## CoPt (R3m), (11-20) face, 4.0 Å thick film
GGA-PBEsol results
magnetic moment: 1.18 Bohr magnetons per atom

## BaCuMnSe3 (Cmcm), (1 1 0) face, 3.8 Å thick film
r²SCAN+rVV10 results
magnetic moment: 0.67 Bohr magnetons per atom

## FeAs (iron arsenide), (001) surface slab, around 9 Å in thickness
HSE results
remark: not the ground state
magnetic moment: 1.15 Bohr magnetons per atom

## Fe3AlGe (R-3m), (10-11) face, 12.6 Å thick film
GGA-PBEsol results
magnetic moment: 0.97 Bohr magnetons per atom

## Co2PdNi4 (R-3m), (11-20) face, 6.3 Å thick film
r²SCAN results
magnetic moment: 1.06 Bohr magnetons per atom

## HfZrVTe2Se4 (P1)
r²SCAN+D3(BJ)-ATM results
magnetic moment: 0.14 Bohr magnetons per atom

## Zr4CrZn3 (P4/mmm), (1 1 0) face, 11.6 Å thick film
HSE results
magnetic moment: 0.05 Bohr magnetons per atom

## Ir2CoZn (I-4m2), (1 0 0) face, 5.5 Å thick film
HSE12s results
magnetic moment: 0.70 Bohr magnetons per atom

## RbNa2NiO2 (I4/mmm), (1 0 0) face, 9.3 Å thick film
r²SCAN+rVV10 results
magnetic moment: 0.17 Bohr magnetons per atom

## RuRhCoAl (P3m1), (11-20) face, 6.8 Å thick film
DFT-LDA results
magnetic moment: 0.56 Bohr magnetons per atom

## MnGeS4 (C2/m)
r²SCAN results
magnetic moment: 0.49 Bohr magnetons per atom

## IrRh2Co4 (Imm2)
r²SCAN results
magnetic moment: 1.36 Bohr magnetons per atom

## Fe4Pd4Ni5 (I4/m), (1 0 0) face, 4.7 Å thick film
r²SCAN results
magnetic moment: 1.38 Bohr magnetons per atom

## Nb2Fe (I4/mcm), (1 0 0) face, 9.0 Å thick film
r²SCAN results
magnetic moment: 0.26 Bohr magnetons per atom

## Pt2Pd2Ni5 (C2/m), (1 0 0) face, 10.4 Å thick film
DFT-LDA results
magnetic moment: 0.53 Bohr magnetons per atom

## LaIrSbO6 (P312), (11-20) surface, 5.3 Å film
GGA-PBEsol results
magnetic moment: 0.11 Bohr magnetons per atom

## Cu2Sb-type manganese aluminum germanide (P4/nmm), (1 0 0) face, 7.7 Å thick film
GGA-PBEsol results
magnetic moment: 0.81 Bohr magnetons per atom

## SmCuSi (P63/mmc)
HSE results
magnetic moment: 1.71 Bohr magnetons per atom

## Fe3Al (triiron aluminide) (P63/mmc), (0001) face, 10.3 Å thick film
r²SCAN results
magnetic moment: 1.90 Bohr magnetons per atom

## Mn4FeNi5 (C2/m)
HSEsol results
magnetic moment: 2.41 Bohr magnetons per atom

## MoGe2O6 (C2/c)
GGA-PBEsol results
magnetic moment: 0.22 Bohr magnetons per atom

## full-Heusler MnRu2Sb
GGA-PBEsol results
magnetic moment: 1.00 Bohr magnetons per atom

## MnFe2MgN (P4/mmm)
HSE results
magnetic moment: 1.69 Bohr magnetons per atom

## CaRuPb2O6 (P21/c)
AM05 results
magnetic moment: 0.13 Bohr magnetons per atom

## VMoFe2 (P4/mmm), (1 1 0) face, 5.8 Å thick film
SCAN+rVV10 results
remark: doubtful
magnetic moment: 0.49 Bohr magnetons per atom

## Li2TlMnBr6 (P-1)
GGA-PBEsol results
magnetic moment: 0.40 Bohr magnetons per atom

## CrPt5, (010) surface slab, about 12 Å thick, with nickel in place of the outermost platinum
GGA-PBEsol results
magnetic moment: 0.25 Bohr magnetons per atom

## TiTaO4 (P21/c)
HSE results
magnetic moment: 0.17 Bohr magnetons per atom

## Gd2Pd6In (P-3m1)
GGA-PBEsol results
magnetic moment: 1.57 Bohr magnetons per atom

## Cr2Ag2SbS6 (C2/m)
HISS results
magnetic moment: 0.45 Bohr magnetons per atom

## Co4Ga3Ge (P4/mmm), (110) surface, 10.0 Å film
GGA-PBEsol results
magnetic moment: 0.04 Bohr magnetons per atom

## NdY3S6 (P21/m), (0 0 1) face, 10.6 Å thick film
HSE results
magnetic moment: 0.30 Bohr magnetons per atom